CaCo2CO [Fmmm] by PBE -> unit-cell edge length a 7.703 Å, b lattice parameter 8.651 Å, c 8.756 Å, crystallographic density Dx 4.234 g/cm^3, mean distance to the closest neighbouring atom 2.005 Å, minimum distance from Ca to its nearest neighbors 2.990 Å
Rb2K2V2O5 [P21/c] by PBE+U -> unit-cell edge length a 6.725 Å, b lattice parameter 6.140 Å, c 10.38 Å, β (conventional cell) 104.6 °